First-principles data

non-crystalline aluminum magnesium hafnium yttrium oxide (Al0.42Mg0.24Hf0.22Y0.12O1.49) | r2SCAN+rVV10 (remark: a learned potential made the glass) | dens.: 5.210 g/cm^3 | tensile modulus: 146.548 GPa | average cation CN: 5.314 | bond length (mean): 2.014 Å | E_form: -3.377 eV per atom